compound & system & theory & calculated E_gap [eV] \\
\hline
α-cristobalite-like carbon dioxide & (100) surface plane, 8.2 Å thick film & DFT-LDA & 4.9 \\